{"formula": "Ti3WAl2", "sg": "P4/mmm", "xc": "LDA", "theoretical band gap [eV]": 0.00}
{"formula": "monoclinic Ti3ZrO8", "sg": "No. 6", "case": "-1.2% axial strain in the [010] direction", "xc": "r²SCAN+rVV10", "hole mass (harmonic mean over directions) [m_e]": 1.570}
{"formula": "tetragonal SiC", "sg": "No. 115", "case": "-0.5% biaxial strain parallel to (001)", "xc": "r2SCAN", "density of states within about 0.2 eV of the Fermi level [states/eV per atom]": 0.233, "energy relative to the unstrained cell [meV/atom]": 0.412, "mean in-plane stress, positive in tension [GPa]": -1.457}
{"formula": "orthorhombic Lu2SSe2", "sg": "No. 71", "xc": "PBEsol", "volume [Å³/atom]": 25.0}
{"formula": "monoclinic GaIn3TeS3", "sg": "No. 6", "xc": "r2SCAN", "shortest distance from Ga to its first shell of neighbours [Å]": 2.327, "longest distance from Ga to its first shell of neighbours [Å]": 2.702}
{"formula": "cubic ZnIrBa2O6", "sg": "No. 225", "xc": "PBEsol", "volume [Å³/atom]": 13.1}
{"formula": "orthorhombic Cu2Ca2AsSb", "sg": "No. 40", "xc": "r2SCAN", "energy of formation [eV/atom]": -0.85}
{"formula": "orthorhombic Nb5TaAs6", "sg": "No. 38", "xc": "PET-OMat-S (machine-learned potential)", "lowest optical phonon at the zone centre (negative if imaginary) [cm⁻¹]": 87.19}
{"formula": "orthorhombic CuSrSe2", "sg": "No. 63", "case": "constrained to the SrCuS2 lattice", "xc": "N12", "density of states within about 0.2 eV of the Fermi level [states/eV per atom]": 0.137}
{"formula": "Cu6BiSbSe8", "sg": "Amm2", "case": "+1.2% biaxial strain in the (001) plane", "xc": "PBEsol", "theoretical band gap [eV]": 0.00}
{"formula": "tetragonal Ga5FeTa", "sg": "No. 123", "xc": "WC", "density of states within about 0.2 eV of the Fermi level [states/eV per atom]": 0.525}
{"formula": "Ga4AlPN6", "sg": "R3", "xc": "HLE17", "mean electron mass [m_e]": 0.53}
{"formula": "rhombohedral InAlSe3", "sg": "No. 160", "xc": "rev-vdW-DF2", "bulk modulus [GPa]": 35}
{"formula": "rhombohedral Cu2Te3", "sg": "No. 166", "xc": "HSEsol", "density of states within about 0.2 eV of the Fermi level [states/eV per atom]": 0.474}
{"formula": "tetragonal Fe2Y2O5", "sg": "No. 84", "xc": "PBEsol", "remark": "without LO-TO splitting", "top optical phonon [cm-1]": 616}
{"formula": "monoclinic C2H6Mg", "sg": "No. 14", "xc": "r²SCAN+SOC", "remark": "doubtful: it includes the strain energy of another functional's geometry", "energy of formation [eV/atom]": -0.16}